We ran HSE06 on a (101̄0)-oriented surface of Sc₃Ir₂Co (space group P3̄m1) (7.7 Å thick film) (remark: doubtful) and found that its work function is 3.25 eV.